First-principles data

orthorhombic HfMoSi4 [F222]
functional: PBE
D(E) averaged from about 0.2 eV below to about 0.2 eV above EF: 0.311 states/eV per atom